Computed values

RbSn₄O₈ (space group I4/m, no. 87) by DFT (r2SCAN) -> calculated bandgap energy 0.0 eV
MnGa₃(NO₂)₄(NO₃)₁₆ (space group P1, no. 1) by hybrid DFT (HSE06) -> calculated bandgap energy 3.2 eV